Calculated properties

formula; system; method; remark; ¹⁷O quadrupolar coupling constant C_Q [MHz]; quadrupolar asymmetry
amorphous In-Zn oxide (In:Zn = 1:3); O atom (bonded to 2 In and 2 Zn at 1.97 to 2.27 Å), defect-free, quenched sample 5; r2SCAN; "such values missed their lab check; a learned potential made the glass"; -2.48; 0.66